DFT results

r2SCAN+D3(BJ) predicts that P2S2Se (space group R-3m) has a C13 of 15.52 GPa, a C33 of 46.41 GPa, a C44 of 16.82 GPa and a VRH Poisson's ratio of 0.270.